* Ta2WMoP4 [Pmm2]: DFT-PBEsol intrinsic resistivity at 300 K 28 μΩ cm
* Sr2RhAuN [P4/mmm]: DFT-r2SCAN intrinsic resistivity at 300 K 8 μΩ cm
* Ti2MoGa2 [C2/m]: DFT-PBEsol intrinsic resistivity at 300 K 55 μΩ cm
* PdCuS2 [Pmna], on the lattice of PtCuS2: DFT-PBEsol intrinsic resistivity at 300 K 32 μΩ cm